r2SCAN with half a core hole gives an O atom (neighbours Ga at 1.85 Å (which has 4 O), Ga at 1.92 Å (4 O), Zn at 1.95 Å (3 O); 1.98 Å from the defect) at an O vacancy (charge +2; the missing O was bonded to 2 Ga and 1 Zn; nearest metals Ga at 2.3 Å, Zn at 2.3 Å, Ga at 2.4 Å, Ga at 3.1 Å and Ga at 3.4 Å) in amorphous gallium-zinc oxide (2:1 Ga:Zn) (convolved with a 1 eV broadening function, energies calibrated on the observed peak of ZnO) (remark: such values missed their lab check; a learned potential made the glass) an oxygen K-edge XAS onset (0.25 Mb cross-section threshold) of 532.61 eV, a center of gravity of the O K-edge absorption from 528 to 548 eV of 538.94 eV, a X-ray absorption peak energy Ep (O K edge, 1st of 4 peaks) of 535.2 eV, an O K-edge photoabsorption peak location (no. 2 of 4) of 536.9 eV, an O K-edge photoabsorption peak location (no. 3 of 4) of 539.1 eV and an O K-edge XAS peak position (4th of 4 peaks) of 544.2 eV.
DFT (r2SCAN) gives interstitial hydrogen next to interstitial hydrogen (Hᵢ–Hᵢ) in cubic gallium antimonide (charge 0, C1 but nearly Cs symmetry, local vibrational mode: the 3rd highest of 4, mainly a rattling of the whole H2 molecule) a fraction of the mode's kinetic energy on the other of the two defect H atoms of 0.58, a mode kinetic energy fraction on one of the two defect H atoms of 0.41 and an angle between ⟨110⟩ and the displacement of the other of the two H atoms in the defect of 6 deg.
DD-PBE0 on HSE06 geometries predicts that a nitrogen-on-oxygen substitution next to a titanium-on-hafnium substitution (N_O–Ti_Hf) in hafnium silicate [I4₁/amd] (charge 0, spin 1/2, about Cs symmetry, nucleus: O with 1 Si at 1.62 Å, 1 Hf at 2.09 Å and 1 Ti at 2.26 Å, 2.75 Å from the atom with the most spin, mean of 2 alike) has an a_iso(¹⁷O) of -4.00 MHz, a uniaxial hyperfine constant b of the oxygen-17 nucleus (A∥ = a + 2b) of -2.30 MHz, an e²qQ/h for ¹⁷O of 3.19 MHz and a N↑ − N↓ in the atom's Voronoi cell of 0.011 electrons.
DFT (PBEsol) gives the Mn impurity on the (111) surface of rhodium metal [Fm3̄m] (Mn_ad bound to the close-packed B-step with a triangular microfacet, one adatom per 8.0 Å step length, non-reconstructed (332) vicinal slab, 12.3 Å terraces) a μ(Mn) of 3.8 Bohr magnetons.
PBEsol on HSE06 geometries gives B on Mg's site next to Ti on Mg's site in MgO [Fm-3m] (charge +2, spin 1/2, about C1 symmetry, nucleus: Ti with 6 O at 1.97 to 2.15 Å, part of the defect and with the most spin) (remark: transition-metal guests' couplings missed their lab check; much of the isotropic part may be the PAW potential's error; the orbital term is left out, and may be large) an A_iso(⁴⁷Ti) of 34.9 MHz.
r2SCAN on HSE06 geometries predicts that a beryllium-on-aluminum substitution next to a germanium-on-aluminum substitution (Be_Al–Ge_Al) in wurtzite aluminum nitride (charge +1, spin 1/2, about C1 symmetry, nucleus: N with 4 Al at 1.89 to 1.90 Å, 2.88 Å from the atom with the most spin) has a ¹⁴N nuclear quadrupole coupling constant of 0.23 MHz and a N↑ − N↓ in the atom's Voronoi cell of 0.049 electrons.
r2SCAN molecular dynamics gives one impact of a neutral 50 eV Ar atom on bare Cu(111) (incident along the normal, on a line that passes 1.39 Å from Cu at the top and 1.43 Å from Cu at the top, slab at 0 K) (remark: one trajectory, not a mean) an Ar projectile depth at deepest penetration (from the topmost host atom, positive downward) of 0.85 Å, a minimum projectile–Cu separation during the impact of 1.45 Å and a highest recoil energy among the slab's copper atoms of 15.16 eV.
DFT (r2SCAN) predicts that N on P's site next to interstitial H in zinc-blende GaP [F-43m] (charge +1, atom: N with 1 H at 1.03 Å and 3 Ga at 2.06 Å, part of the defect) has a ground-state partial charge on nitrogen from Bader analysis of -1.28 e.
r2SCAN ΔSCF on r2SCAN+rVV10 geometries predicts that a Si atom (bonded to H and 3 C) of intact adsorbed SiHMe3 on clean monoclinic ZrO₂(1̄11) surface (adsorption density 0.75 nm⁻²) (remark: its lab check passed, but had no case like this; at best metastable, as a reacted form is lower) has a Si 2p3/2 binding energy (referenced to the vacuum level of the adsorbate-free surface, calibrated to one measured line) of 105.90 eV.
DD-PBE0 on HSE06 geometries gives Cl on C's site next to Ga on Si's site in 4H-SiC [P63mc] (4H polytype, charge +1, spin 1/2, on the hexagonal site of C and the hexagonal site of Si, about Cs symmetry, nucleus: Si with 4 C at 1.89 to 1.91 Å and 1 Si at 2.63 Å, 2.63 Å from the atom with the most spin) a N↑ − N↓ in the atom's Voronoi cell of 0.050 electrons.
hybrid DFT (HSE06) predicts that a bismuth-on-tin substitution (Bi_Sn) in tetragonal rutile tin dioxide (charge 0, spin 1/2, about D2h symmetry, nucleus: O with 2 Sn at 2.05 Å and 1 Bi at 2.18 Å, 2.18 Å from the atom with the most spin, mean of 4 alike) has an a_iso(¹⁷O) of -73.9 MHz, a uniaxial hyperfine constant b of the oxygen-17 nucleus (A∥ = a + 2b) of -18.6 MHz, an e²qQ/h for ¹⁷O of 6.74 MHz, a η of 0.11, a N↑ − N↓ in the atom's Voronoi cell of 0.112 electrons and a s contribution to the site's PAW-sphere spin magnetisation of 0.009 electrons.
HSE06 ΔSCF gives a Hf atom (bonded to 5 O at 1.90 to 2.23 Å and 1 Ga at 2.96 Å; 1.9 Å from the defect's centre; 1.9 Å into the amorphous HfO2 from the interface at the Ga face (0001) of GaN) at an O vacancy (charge 0; 2.5 Å into the amorphous HfO2 from the interface at the Ga face (0001) of GaN) in a stack of (0001) GaN capped with HfO₂ (remark: atoms' shifts narrowly missed their lab check; one small model of the interface; atoms move off their sites; the frozen core made Hf's shifts 21% too large in test molecules) a Hf 4f core-level shift with respect to the mean binding energy in the interior of a-HfO₂ without the defect of -0.43 eV.